Within PBEsol, Br₁₂Cs₄InNb in R3̄m (remark: doubtful: it includes the strain energy of another functional's geometry) is found to have a heat of formation of -1.61 eV atom⁻¹.

Within LDA, Au₂NiPt in P6̄m2 is found to have a heat of formation of 0.12 eV atom⁻¹.

Ir₃Mn₃Sn₂ in P4mm was studied in PBE (remark: doubtful: it includes the strain energy of another functional's geometry), where its heat of formation equals 0.05 eV atom⁻¹.

Within r²SCAN, MoNW in R3m (remark: doubtful: it includes the strain energy of another functional's geometry) is found to have a heat of formation of -0.24 eV atom⁻¹.